Calculated properties

[r2SCAN+rVV10] Re1 Ta1 Te4 [#59]: net magnetization = 0.0 Bohr magnetons per atom
[r2SCAN] S6 Sc1 Ti3 [#12]: net magnetization = 0.0 Bohr magnetons per atom
[r2SCANh] La2 Mg1 O6 Ti1 [#14]: net magnetization = 0.0 Bohr magnetons per atom
[r2SCAN+U] Ni1 O3 Te1 [#62]: net magnetization = 0.0 Bohr magnetons per atom
[r2SCAN] B1 Ni3 Sb1 [#221]: net magnetization = 0.0 Bohr magnetons per atom
[r2SCAN+U] Ba4Ni3O9 [C2] (remark: the magnetic order is undecided): net magnetization = 0.1 Bohr magnetons per atom
[PBE] Co3Be2P [P-3m1]: net magnetization = 0.0 Bohr magnetons per atom
[r2SCAN] Al1 Ca1 Eu1 O4 [#107]: net magnetization = 0.9 Bohr magnetons per atom
[HSEsol] Li3AgI4 [P-43m]: net magnetization = 0.0 Bohr magnetons per atom
[r2SCAN] Cs9 Ni8 O17 [#12] (remark: the magnetic order is undecided): net magnetization = 0.0 Bohr magnetons per atom
[PBE] Cl1 Fe1 H1 O1 [#26]: net magnetization = 0.0 Bohr magnetons per atom
[PBE] LuRuB4 [Cmmm]: net magnetization = 0.0 Bohr magnetons per atom
[r2SCAN] Ca2 Co1 N2 Ni1 [#47]: net magnetization = 0.0 Bohr magnetons per atom
[r2SCAN+rVV10] F5 Li1 Mn1 [#59]: net magnetization = 0.0 Bohr magnetons per atom
[rev-vdW-DF2] GaSbTe [Pmc21]: net magnetization = 0.0 Bohr magnetons per atom
[PBE] Co6AlGe6 [P6/mmm]: net magnetization = 0.0 Bohr magnetons per atom